{"formula": "Fr2I5Tl3", "sg": "C2/m", "xc": "HSE", "remark": "doubtful", "hole effective mass (harmonic mean over directions) [m_0]": 1.613}
{"formula": "Ni15SbSn4", "sg": "P4/mmm", "case": "zinc on the nickel site (site 5 of 6), x_Zn = 6.67%", "xc": "DFT-LDA", "remark": "doubtful: the average over energy may be far from the value at the Fermi level itself, and can even change the other way", "density of states within about 0.4 eV of the Fermi energy [states/eV per atom]": 0.667}
{"formula": "Sc5Al3", "sg": "P4/mmm", "case": "(110) surface, 6.6 Å film", "xc": "r²SCAN", "γ_surf [J/m²]": 1.33}
{"formula": "RhSi3Y2", "sg": "P63/mmc", "case": "lutetium on the yttrium site (next to 12 Si), substituted fraction x = 1/8", "xc": "HSEsol", "density of states within about 0.4 eV of the Fermi energy [states/eV per atom]": 0.244}
{"formula": "Cu3AsS4", "sg": "Pmn21", "xc": "HSE", "remark": "doubtful: the result may owe much to the strain of another method's geometry", "theoretical highest occupied to lowest unoccupied eigenvalue gap [eV]": 0.976}
{"formula": "zirconium(III) iodide", "sg": "P-31m", "xc": "r²SCAN+D3(BJ)", "length of lattice vector a [Å]": 7.351, "lattice constant c [Å]": 6.538}
{"formula": "palladium diselenide", "sg": "Pa-3", "case": "antimony on the palladium site, substituted fraction x = 1/8", "xc": "HSE", "substitutional energy [eV]": 1.31}
{"formula": "Ag2AuPt(11-20) surface", "sg": "P-6m2", "case": "t_film = 4.2 Å", "xc": "MACE-MPA-0 (machine-learned potential)", "γ_surf [J/m²]": 1.15}
{"formula": "C4NZr8", "sg": "R-3m", "xc": "r²SCAN", "enthalpy of formation [eV atom⁻¹]": -1.04}
{"formula": "Pb3O4", "sg": "Pbam", "case": "B substituting for O (4-fold site), 1 in 16", "xc": "GGA-PBEsol", "remark": "doubtful: it relaxed to a cell whose proportions differ from the given one's by over 8%", "substitutional energy [eV]": 5.96}
{"formula": "C3Si2W", "case": "film with its surfaces parallel to the (010) planes, around 14 Å in thickness, indices relative to the ordered structure's axes", "xc": "HSE", "density of states within about 0.2 eV of the Fermi energy [states/eV per atom]": 0.184}
{"formula": "SrPdRuGe2", "sg": "I-4m2", "case": "neutral Ru vacancy, 25-atom cell", "xc": "r²SCAN-L", "density of states within about 0.4 eV of the Fermi energy [states/eV per atom]": 0.410}